* WNi3Zn2 in P4/mmm, (110) surface, 5.6 Å thick layer: DFT (r2SCAN) workfunction 4.57 eV
* Ti4SiBi2 in I4/mcm, (101) surface, 11.1 Å thick layer: HSEsol workfunction 3.83 eV
* Ag2AsS3 in Imm2, (010) surface, 5.7 Å thick layer: DFT (r2SCAN) workfunction 5.48 eV
* Y2Rh2Zn in C2/c, (100) surface, 9.5 Å thick layer: DFT (r2SCAN) workfunction 3.27 eV
* La2AgCu in Pmn2_1, (100) surface, 4.7 Å thick layer: HISS+SOC workfunction 2.91 eV
* NbPdZn2, (110)-cut slab, about 8 Å thick, orientation given in the ordered crystal's axes, with titanium in place of the outermost niobium: BLYP workfunction 3.33 eV
* ZrCoC in P-62m, (10-10) surface, 5.1 Å thick layer: hybrid DFT (HSE06) (remark: doubtful: the cells may be in different spin or electronic states, so their differences needn't come from the stated change) workfunction 3.14 eV
* rock-salt NpS, (001) surface, 13.5 Å thick layer: DFT (r2SCAN) workfunction 2.50 eV
* AgInSn2 in P4/mmm, (110) surface, 11.7 Å film: hybrid DFT (HSE06) workfunction 4.12 eV
* SrScAs in I4/mmm, (100) surface, 6.6 Å thick layer: DFT-PBEsol workfunction 3.03 eV
* Ti4Ta4W3 in C2/m, (110) surface, 4.5 Å thick layer: GAM workfunction 4.18 eV
* Mn4AlC2As in P-6m2, (11-20) surface, 7.3 Å thick layer: hybrid DFT (HSE06) (remark: doubtful) workfunction 4.33 eV
* SrRhZn in P4/nmm, (100) surface, 6.7 Å thick layer: DFT-PBEsol workfunction 3.29 eV
* Zr5Ru4Ni in P4/mmm, (110) surface, 6.8 Å film: DFT (LDA) workfunction 4.02 eV
* AgSbSe3 in C2/m, (100) surface, 6.8 Å thick layer: MS1 (remark: doubtful) workfunction 5.10 eV
* Ti2Ru3Ni2Al3 in C2/m, (110) surface, 8.0 Å film: DFT (LDA) workfunction 4.69 eV
* Ta4Au in Fmmm, (001) surface, 11.3 Å thick layer: DFT (r2SCAN) workfunction 4.86 eV
* SnSi4C3Ge2 in Imm2, 2D sheet, N = 2 layers: rev-vdW-DF2 (remark: doubtful) workfunction 5.00 eV
* YRh2Ga2, (100)-cut slab, about 8 Å thick, orientation given in the ordered crystal's axes, with germanium in place of the outermost gallium: OFR2 workfunction 4.10 eV
* WSi3C4 in Cm, (010) surface, 7.7 Å thick layer: DFT (r2SCAN) workfunction 4.65 eV
* Hf4CuP in P4/mcc, (101) surface, 8.1 Å thick layer: DFT (r2SCAN) workfunction 3.65 eV
* LaGa2Al4 in Cmmm, (100) surface, 8.5 Å thick layer: DFT (LDA) workfunction 4.11 eV
* YNiGe2 in Cmcm, (100) surface, 4.0 Å thick layer: DFT (r2SCAN) workfunction 4.03 eV
* Sc2TeS in P6_3/mmc, (11-20) surface, 7.6 Å thick layer: r²SCAN+SOC workfunction 3.36 eV
* SiP2, S-for-P substitution (S_P) (site 2 of 4) in a sheet, on 1 of 32 sublattice sites: DFT (r2SCAN) (remark: doubtful) workfunction 4.23 eV
* Nb2B3 in Cmcm, (001) surface, 4.7 Å film: vdW-DF-C09 workfunction 4.35 eV
* GeSeTe in Pmm2, 2D sheet, N = 5 layers: rVV10 (remark: doubtful) workfunction 4.83 eV
* RuRh2Pt6 in C2/m, (010) surface, 7.7 Å thick layer: DFT-PBEsol workfunction 5.55 eV
* CsCl-type USb, (110) surface, 15.6 Å thick layer: DFT-PBEsol workfunction 3.86 eV
* MgCu3Zn2, (10-10)-cut slab, thickness of about 11 Å, with substitution of the outermost Cu by Ni: hybrid DFT (HSE06) workfunction 4.10 eV
* TiWCu in P4/nmm, (100) surface, 4.7 Å thick layer: DFT-PBEsol workfunction 3.92 eV
* Ag4SnSe5, (001)-cut slab, thickness of about 8 Å, with substitution of the outermost Sn by Ti: hybrid DFT (HSE06) workfunction 6.10 eV